Simulation summary

When an O atom (bonded to 3 Ga; 2.72 Å from the defect) at interstitial H (charge -1; as H on metal; nearest metals Ga at 1.5 Å, Ga at 2.2 Å, Ga at 2.6 Å, Ga at 3.2 Å and Ga at 3.3 Å) in amorphous oxide of In and Ga in the atomic ratio 1:5 is calculated with r2SCAN meta-GGA (remark: such values missed their lab check; a learned potential made the glass; usually not the lowest form at this charge), the quadrupole coupling C_Q of ¹⁷O is 4.80 MHz and the field-gradient asymmetry η is 0.48.
When P_C at a 90° C-core Shockley partial on the (0001) basal plane of SiC [P6₃mc] (4H polytype, Burgers vector 1/3⟨1-100⟩, line along ⟨11-20⟩, glide plane (0001), core structure: glide set, with the double-period reconstruction, one defect per 12.3 Å of line) is calculated with dielectric-dependent r2SCAN hybrid on r2SCAN geometries (remark: the same calculation in r2SCAN missed its lab check in Si), the binding energy to the dislocation (positive if they attract, charge +1) is 1.81 eV.
We ran optB88-vdW//rev-vdW-DF2 on CoH(PF₃)₄* on Co/Si-terminated CoSi(100) precovered with 2.6 N(CH₃)₂/nm² (periodic surface cell of 1.56 square nanometres) (remark: the same calculation in rev-vdW-DF2 missed its lab check on clean surfaces; it may split as it lands) and found that its adsorption energy (negative if bound) is -0.76 eV and its change in adsorption energy from the clean surface (positive if weaker) is 0.19 eV.
When an additional B atom in a-WN (averaged over cells, highest saddle of the easiest percolating path) is calculated with r2SCAN meta-GGA (remark: a learned potential made the glass), the distance from B to the nearest host atom is 1.46 Å and the coordination number of B is 5.
When the reaction MoO2Br2* → MoO2Br* + Br* on Si-terminated tetragonal MoSi2(112) precovered with 6.5 CH3 per nm² (1.24 nm² cell) is calculated with harmonic transition-state theory on RPBE//rev-vdW-DF2 (remark: the surface itself rearranges; the layer rearranges into a higher form than its reference, and a lower one may exist; it may split as it lands; the layer has a lower arrangement that the search missed; the saddle has no imaginary mode on a rigid slab; may include a further rebuilding of the surface; may be too fast, as any rise to the separated fragments isn't counted; the reactant is unbound in this method, so this means little), the log10 of the forward rate constant in s⁻¹ (200 °C) is 8.3, the log10 of the forward rate constant in s⁻¹ (300 °C) is 9.1 and the log10 of the forward rate constant in s⁻¹ (400 °C) is 9.6.
We ran HSE06 on r2SCAN+rVV10 geometries on polar orthorhombic (Pca21) HfO2 with Sr on 3.12% of the cation sites and Mo on 3.12% of the cation sites (stress-free, one quasi-random Hf30SrMoO64 cell, uniform polarization reversal with oxygen crossing the cation planes, through Pbcm) and found that its calculated band gap (at the transition state) is 3.04 eV.
When a B atom (bonded to 3 F, and to O of the surface) of intact adsorbed BF3 on bare MgO(100) (coverage 0.71 per nm²) is calculated with r2SCAN on r2SCAN+rVV10 geometries, the Bader charge of B (ground state) is 2.44 e, the Bader charge of B (with the core hole, counting its charge) is 2.25 e and the adsorbate's gain of Bader electrons with the core hole (which overstates the charge transfer) is 0.50.
We ran RPBE on rescaled r2SCAN geometries on an unsupported (101) film with a thickness of 1.13 nm, made of Al₃Ti [I4/mmm] (Al3Ti-type (D022), 13 atomic planes, Al termination on both sides, truncated 0.87 Å above the next Al layer) (remark: not checked against measurements) and found that its excess energy over the bulk crystal (0 K, surplus atoms referred to Al metal) is 0.251 eV/atom and its excess energy per nominal surface area (0 K, surplus atoms referred to Al metal) is 1.42 J/m².
When the point defect Mo_Al in wurtzite AlN [P6₃mc] (charge 0, spin 1/2, about Cs symmetry, nucleus: N with 3 Al at 1.87 to 1.89 Å and 1 Mo at 1.98 Å, 1.98 Å from the atom with the most spin, mean of 2 alike) is calculated with HSE06 hybrid DFT (remark: the ground state is unsure), the principal ¹⁴N hyperfine value (smallest in size) is 3.23 MHz, the principal ¹⁴N hyperfine value (middle in size) is -3.67 MHz, the principal ¹⁴N hyperfine value (largest in size) is -4.50 MHz and the core-polarization part of the isotropic ¹⁴N hyperfine coupling is -1.72 MHz.
When Al(CH₃)₂Cl* → Al(CH₃)₂* + Cl* over Al-terminated RuAl(100) in the presence of 6.5 CH₃ per nm² (periodic surface cell of 1.07 square nanometres) is calculated with harmonic transition-state theory on optB88-vdW//rev-vdW-DF2 (remark: the same calculation in rev-vdW-DF2 missed its lab check on clean surfaces' barriers; the saddle has no imaginary mode on a rigid slab; the layer rearranges into a higher form than its reference, and a lower one may exist; may be too fast, as any rise to the separated fragments isn't counted), the log10 of the reaction probability per collision from the gas (300 °C, if the layer doesn't block it) is -13.5.
When F on O's site next to N on O's site in anatase TiO2 [I41/amd] (charge +1, spin 1/2, about Cs symmetry, nucleus: Ti with 4 O at 1.81 to 1.98 Å, 1 N at 2.05 Å and 1 F at 2.12 Å, 2.05 Å from the atom with the most spin) is calculated with HSE06 hybrid DFT (remark: this charge is never the stable one), the net p spin on the atom (in its PAW sphere) is -0.001 electrons and the net d spin on the atom (in its PAW sphere) is 0.002 electrons.
When Os migration by the interstitial mechanism in Ta2N [P-31m] is calculated with r2SCAN meta-GGA, the Bader charge of Os (at the transition state) is -1.39 e, the magnetic moment of Os (at the transition state) is 0 μB, the relaxation volume (at the transition state) is 19.1 Å³, the shortest Os-Ta distance (at the transition state) is 2.24 Å and the shortest Os-N distance (at the transition state) is 2.79 Å.
We ran BEEF-vdW + harmonic transition-state theory on rescaled rev-vdW-DF2 geometries and vibrations on inward diffusion of N at the Si/Ti-terminated C54-TiSi2(131) surface (axes a < b < c, the most weakly bound atom of an adsorbed layer of 9.5 N atoms/nm² (7 per cell), with the others left on the surface, from its most stable site on the surface to that up to 2.15 Å deep) (remark: not checked against measurements; the layer reconstructs the surface, and other reconstructions may be lower; a lower route may have been missed) and found that its log10 of the rate constant in s⁻¹ (200 °C) is -6.4, its log10 of the rate constant in s⁻¹ (300 °C) is -3.0 and its log10 of the rate constant in s⁻¹ (400 °C) is -0.6.
We ran r2SCAN ΔSCF on S_O-In_Hf in monoclinic HfO₂ (charge +3, on the O site with 4 Hf at 2.14 to 2.25 Å, atom: S with 2 O at 1.60 to 1.62 Å, 1 In at 2.59 Å and 3 Hf at 2.67 to 3.28 Å, part of the defect) (remark: such values missed their lab check, which had only other elements) and found that its core-level S 2p binding-energy shift (relative to S on O's site at charge 0) is 5.94 eV, its initial-state part of the S 2p shift (relative to S on O's site at charge 0) is 5.68 eV and its final-state (screening) part of the S 2p shift (relative to S on O's site at charge 0) is 0.26 eV.
When the reaction 2 Ni(acac)2(g) + 14 Al(CH3)2Cl(g) + 13/2 H2(g) → Ni2Al3(s) + 4 Al(acac)(CH3)2(g) + 7 Al(CH3)Cl2(g) + 13 CH4(g) (acac: acetylacetonate) is calculated with ωB97M-V with measured sublimation enthalpies and rev-vdW-DF2's formation energy of the solid (remark: this method missed its lab check), the reaction enthalpy at 298 K is -18.90 eV.
When the point defect Bi_W in WO₃ [P2₁/c] is calculated with r2SCAN with HSE06 band edges (remark: spin-orbit coupling matters here, and is left out; the host's gap is unsure; this method missed its lab check), the transition level above valence band (-1/-3) is 2.28 eV and the transition level below conduction band (-1/-3) is 0.82 eV.
We ran PBEsol on r2SCAN+rVV10 geometries on an unsupported 6-cation-layer (100) slab cleaved from ferroelectric o-ZrO₂ (Pca21) (polar axis: c, supercell: 1×2 (51 Å²), surfaces: bare, defects per supercell: 2 In_Zr + 1 V_O, dopant position: outermost cation layer) (remark: not checked against measurements; the doped film is only metastable) and found that its solution energy (taking up bixbyite In2O3 and giving off monoclinic ZrO2) is 0.192 eV per In and its change on doping in the vacuum-level step (face near the dopants minus far face) is -0.01 eV.
When a Ga atom (bonded to 4 O; to 5 O without the defect; 2.49 Å from the defect) at an O vacancy (charge +2; the missing O was bonded to 4 Ga; nearest metals Ga at 2.0 Å, Ga at 2.1 Å, Ga at 2.5 Å, Ga at 2.7 Å and Ga at 3.1 Å) in Ga₂O₃ in the amorphous phase is calculated with r2SCAN meta-GGA (remark: such values missed their lab check; a learned potential made the glass), the quadrupole coupling C_Q of ⁷¹Ga is 14.0 MHz and the field-gradient asymmetry η is 0.12.
We ran r2SCAN+rVV10 on rescaled r2SCAN geometries on Oᵢ diffusion in NbSi₂ [P6₂22] (remark: not checked against measurements; reaching this path from the most stable site may cost more) and found that its migration barrier for diffusion within the (001) plane (without zero-point energy) is 0.55 eV and its migration barrier for diffusion within the (001) plane (with zero-point energy from r2SCAN) is 0.53 eV.
When substitutional erbium on the indium site in ordered In0.25Al0.75P [P-43m, #215] (atomically ordered alloy) is calculated with r2SCAN with HSE06 band edges, the only stable charge is 0.00 e.
When OH adsorbed on Si-terminated IrSi(011) (axes b < a < c) precovered with 15.3 Si per nm² (periodic surface cell of 1.57 square nanometres) is calculated with rev-vdW-DF2 (remark: the layer is metastable), the net Bader charge on the adsorbate is -0.82 e, the work function change on adsorption is -0.10 eV and the highest harmonic wavenumber of the adsorbate is 3680 cm-1.
When Si-C bond cleavage of the SiF₃-C₆H₅ cluster by molecular HF in aqueous solution (pristine or plasma-exposed low-k film model) (plus 3 explicit H2O, etchant conc. 1 M, proceeding associatively) is calculated with LC-ωPBE-D3(BJ)/SMD//B3LYP-D4 (remark: this method missed its lab check), the Gibbs energy of the reactant complex relative to the separated reactants (25 °C) is 23.9 kJ/mol, the Gibbs energy of the first transition state relative to the separated reactants (Si-F forms and H transfer, 25 °C) is 33.4 kJ/mol, the Gibbs energy of the intermediate relative to the separated reactants (adduct, 25 °C) is 9.0 kJ/mol, the Gibbs energy of the second transition state relative to the separated reactants (Si-C breaks and 2 H transfers, 25 °C) is 113.7 kJ/mol and the Gibbs energy of the product complex relative to the separated reactants (25 °C) is -87.7 kJ/mol.
When a Ga atom (with a share of the trapped electrons; neighbours O at 1.86, 1.89 and 1.94 Å; nearest metal Ga at 2.47 Å; 3.79 Å from the defect) at interstitial H (charge -1; as a hydroxyl; nearest metals Zn at 2.4 Å, Zn at 2.5 Å, Ga at 2.6 Å, Zn at 2.7 Å and Ga at 3.2 Å) in amorphous oxide of Ga and Zn in the atomic ratio 1:2 is calculated with r2SCAN meta-GGA (remark: not checked against measurements; a learned potential made the glass; the structure isn't a minimum in HSE06; metals trap two of the electrons, and in HSE06 such forms are almost never as stable as charge +1; includes a lasting rearrangement of the glass; without the cell's charged background, about 0.2 eV higher per unit of positive charge; with the core hole its sign may differ), the initial-state Ga 1s binding-energy shift (relative to its element's mean in the defect-free film) is 0.45 eV and the initial-state Ga 1s binding-energy shift (relative to the same atom without the defect) is 0.09 eV.
When (Na, Al) co-doped layered hexagonal ZnO with 8.33% Na and 8.33% Al on the cation sites, layers held flat (zero stress, one Zn₄₀Na₄Al₄O₄₈ special quasirandom structure (SQS)) is calculated with DFT (PBEsol) (remark: not checked against measurements), the energy relative to the wurtzite phase is 76.2 meV per formula unit.
We ran HSE06 on r2SCAN geometries on an interstitial Sr atom in porous organosilicate glass (SiCOH) with two methyls per three Si atoms (+1 charge state, Fermi level at the middle of the gap, averaged over supercells using the most stable site in each) (remark: not checked against measurements; the glass is a bond-switching model) and found that its solution energy (against a free Sr atom) is -2.10 eV.
We ran r2SCAN meta-GGA on an O atom (bonded to 2 Ga and 1 Zn; 3.42 Å from the defect) at an O vacancy holding two H (charge 0; as two H on metals; the missing O was bonded to 2 Ga and 1 Zn; nearest metals Ga at 1.8 Å, Ga at 2.4 Å, Zn at 2.6 Å, Ga at 3.0 Å and Ga at 3.6 Å) in amorphous In-Ga-Zn-O (In:Ga:Zn = 1:4:1) (remark: such values missed their lab check; a learned potential made the glass; includes a lasting rearrangement of the glass) and found that its quadrupole coupling C_Q of ¹⁷O is 5.07 MHz and its field-gradient asymmetry η is 0.85.
We ran DFT (PBEsol) on V_Hf-Cᵢ in Al₃Hf [I4/mmm] (D0_22 structure) (remark: not checked against measurements; probably only metastable against splitting into two defects) and found that its formation energy relative to that of C's most stable site (extreme Al-rich limit, where a native defect costs no energy) is 0.84 eV, its formation energy relative to that of C's most stable site (extreme Hf-rich limit, where a native defect costs no energy) is 3.06 eV and its formation energy relative to that of C's most stable site (chemical potentials midway between their two extremes) is 1.95 eV.
When the band of the Hf-O stretch of O bonded to C and Hf (mixed with the skeletal bend at O bonded to C and Hf; one mode per cell) at the reacting site after the step O-HfCl3* + glycol → O-HfCl2(OCH2CH2OH)* + HCl (earlier: HfCl4 binds at O-H and loses Cl as HCl) on (101) surface of α-cristobalite SiO₂ with 4.9 Q³ silanols/nm² (slab model with a cell area of 1.6 nm²) is calculated with rev-vdW-DF2 (remark: such values missed their lab check in r2SCAN+rVV10; the product may have lower forms), the harmonic wavenumber is 519 cm-1.
We ran DD-PBE0 on HSE06 geometries on N_O-F_O in theta-Al₂O₃ (charge +1, spin 1/2, on the O site with 3 Al at a mean 1.83 Å and the O site with 3 Al at a mean 1.79 Å, about C1 symmetry, nucleus: O with 3 Al at 1.76 to 1.90 Å, 2.62 Å from the atom with the most spin) and found that its isotropic ¹⁷O hyperfine coupling a is -22.8 MHz, its axial ¹⁷O hyperfine coupling b (A∥ = a + 2b) is -9.05 MHz, its quadrupole coupling eQVzz/h of ¹⁷O is 3.10 MHz and its net spin on the atom (in its Voronoi cell) is 0.051 electrons.
When a single Sb adatom on bare GaN(10-10) is calculated with transition-state theory on r2SCAN+rVV10 (remark: this method missed its lab check on barriers; the search for paths was incomplete; a saddle lies slightly off the traced path; assumes that the spin changes freely along the path; the prefactor is assumed, and may be tenfold off), the rate per path of hopping in the second easiest direction (25 °C) is 1.2e-15 s⁻¹, the rate per path of hopping in the second easiest direction (100 °C) is 3.6e-10 s⁻¹, the rate per path of hopping in the second easiest direction (250 °C) is 0.00066 s⁻¹ and the rate per path of hopping in the second easiest direction (400 °C) is 2.0 s⁻¹.
When (Ca, Si) co-doped layered hexagonal GaN with 8.33% Ca and 8.33% Si on the cation sites, layers held flat (pinned to the wurtzite polymorph's (0001) surface mesh, biaxial in-plane strain of -2%, cation disorder from a single Ga₄₀Ca₄Si₄N₄₈ SQS) is calculated with r2SCAN+rVV10, the volume per cation site is 23.48 Å³, the c/a ratio is 1.757 and the mean in-plane stress (positive if tensile) is -17.4 GPa.
When 2H-WS2 (P63/mmc) with Si on 2.08% of the S sites (7.7×10²⁰ cm⁻³) (bulk layered crystal, periodic array of neutral dopants, at the undoped r2SCAN+rVV10 lattice, site symmetry 3m) is calculated with r2SCAN+rVV10 (remark: not checked against measurements), the mean nearest-neighbor distance of Si is 2.423 Å, the displacement of Si from the lattice site is 0.01 Å and the mean nearest-neighbor distance of the replaced atom in the undoped host is 2.409 Å.